DFT results

r2SCAN+rVV10//rev-vdW-DF2 run on ruthenium cyclo[CH2CHCHCHCHCH] fragment on Ru(10-15) with a 11.8 O/nm² precoverage, 1.35 nm² of surface per periodic cell (remark: the same calculation in rev-vdW-DF2 missed its lab check on clean surfaces; the layer rearranges into a higher form than its reference, and a lower one may exist; the search may have missed a lower arrangement of the layer) finished: ΔE_f (vs. Ru(s), CH4(g), H2(g)) = 6.24 eV
RPBE on rescaled rev-vdW-DF2 geometries run on Sn in place of one Ni atom in the top plane of the ferromagnetic Ni(100) surface (remark: the same calculation in rev-vdW-DF2 missed its lab check on pure metals) finished: substitution energy of Sn for Ni, Sn from solid α-Sn, Ni returned to ferromagnetic solid Ni = -1.56 eV, E_seg (vs. equivalent site 5.2 Å deep, negative when this site is preferred) = -1.51 eV
hybrid DFT (HSE06) run on alpha-alumina (space group R-3c), iron interstitial, lowest-energy structure taken separately for each charge (remark: the spin is unsure; not checked against measurements) finished: double donor level (+2/+1) above E_v = 4.67 eV, pressure coefficient of the (+2/+1) transition level relative to the valence band maximum = 11 meV/GPa, pressure coefficient of the energy separation from the (+2/+1) level up to the CBM = 40 meV/GPa
PBEsol on HSE06 geometries run on ordered Hf0.5Zr0.5O2 (space group Pc), lanthanum-titanium pair (La(Zr)–Ti(Hf)), polar orthorhombic phase, Hf and Zr in alternate (001) planes, charge 0, spin 1/2, about C1 symmetry, nucleus: O with 1 O at 2.13 Å, 1 Hf at 2.14 Å, 2 Zr at 2.17 to 2.22 Å and 1 Ti at 2.59 Å, with the most spin (remark: a lower, rearranged state exists) finished: Fermi contact hyperfine coupling a_iso of ¹⁷O = -42.7 MHz, anisotropic part b of the ¹⁷O hyperfine interaction (A∥ = a_iso + 2b) = -69.9 MHz, C_Q(¹⁷O) = -6.27 MHz, atomic spin population (Voronoi partitioning) = 0.441 electrons
r2SCAN+rVV10//rev-vdW-DF2 run on Rh(CO)2 on the (111) surface of rhodium precovered with 2.5 iodine atoms per nm², 1.57 nm² of surface per periodic cell (remark: the same calculation in rev-vdW-DF2 missed its lab check on clean surfaces; a ligand is bound by another atom than usual; the slab's lower magnetic state isn't used; the clean surface's cell may differ in width) finished: ΔE_ads relative to the clean surface (positive = weaker adsorption) = 0.01 eV
HISS run on 4H-silicon carbide, carbon-magnesium pair (C(Si)–Mg(Si)), hexagonal and quasi-cubic Si sites, net spin 2 μB at charge 0 and 1 μB at charge -1, metastable configuration at charge -1 (remark: the spin is unsure; this method missed its lab check) finished: acceptor level (0/-1) above E_v = 0.98 eV, acceptor level (0/-1) below E_c = 2.70 eV
DFT (r2SCAN) run on wurtzite GaN (space group P63mc), Fe on Ga's site next to a vacancy of N, net spin 5 μB at charge +1 and 4 μB at charge 0 (remark: such values missed their lab check) finished: FWHM at 0 K of the luminescence from hole capture by a centre of charge 0 = 0.36 eV
DFT (r2SCAN) run on a-GaZnO (Ga:Zn = 1:1), O atom (bonded to 1 Ga and 2 Zn; 3.57 Å from the defect) at an O vacancy (charge +2; the missing O was bonded to 3 Ga; nearest metals Ga at 1.8 Å, Ga at 1.8 Å, Ga at 2.3 Å, Zn at 3.3 Å and Zn at 3.4 Å) (remark: such values missed their lab check; a learned potential made the glass; includes a lasting rearrangement of the glass) finished: C_Q (e²qQ/h) of ¹⁷O = 4.25 MHz, EFG asymmetry parameter η = 0.76
hybrid DFT (HSE06) run on beta-silicon nitride, hafnium-silicon pair (Hf(Si)–Si(N)), charge 0, spin 1/2, on the N site with 3 Si at a mean 1.74 Å, about C1 symmetry, nucleus: N with 4 Si at 1.80 to 2.03 Å, 2.03 Å from the atom with the most spin finished: N_p↑ − N_p↓ in the atom's PAW sphere = 0.023 electrons
hybrid DFT (HSE06) run on monoclinic HfO2 (space group P21/c), Lu on Hf's site next to interstitial Cu, charge +1, spin 1/2, about C1 symmetry, nucleus: Lu with 7 O at 2.14 to 2.32 Å, part of the defect, 2.99 Å from the atom with the most spin (remark: the isotropic part lacks core polarization) finished: smallest-magnitude principal ¹⁷⁵Lu hyperfine value = -7.43 MHz, principal ¹⁷⁵Lu hyperfine value (middle in size) = -8.07 MHz, principal ¹⁷⁵Lu hyperfine value (largest in size) = -8.38 MHz
r2SCAN + one-dimensional multiphonon theory with HSE06 coupling run on alpha-quartz silica (space group P3_221), carbon-copper pair (C(O)–Cu(i)), total magnetic moment 1 μB for q = 0 and 0 μB for q = -1, metastable configuration at q = -1 (remark: depends on where the coupling is taken; such values missed their lab check badly, and real capture can be far faster) finished: direct non-radiative multiphonon capture cross-section for electrons at 300 K, defect initially in charge state 0 = 7.1e-17 cm²
LAK on r2SCAN geometries run on a-In–Ga–Zn–O with cation ratio In:Ga:Zn = 2:1:1, O vacancy holding one H (charge 0; as H on metal; the missing O was bonded to 2 In and 1 Ga; nearest metals In at 1.7 Å, Ga at 2.0 Å, In at 2.2 Å, Zn at 3.8 Å and In at 3.9 Å) (remark: not checked against measurements; a learned potential made the glass; it may ionize in a larger cell; this form is never the stable one in HSE06) finished: rms width of the whole ESR spectrum from In, Ga and H hyperfine coupling = 303.6 mT, rms EPR linewidth ΔB_rms (whole pattern, In, Ga and H hyperfine structure, top-contributing nucleus left out) = 190.0 mT, spin PR (fraction of the ~170-atom supercell) = 0.055